Yb2Ge [Fm-3m] by PBEsol -> energy to promote an f electron to empty band states (Hubbard-I limit) 0.5 eV
LiYbCu2P2 [P-3m1] by PBEsol -> energy to promote an f electron to empty band states (Hubbard-I limit) 6.6 eV